{"compound": "Ag2CdSiO4", "space_group": "I-4", "method": "HSE06", "computed E_g^dir [eV]": 2.19, "crystal density [g/cm³]": 6.44, "formation energy with respect to competing phases [meV atom⁻¹]": 78}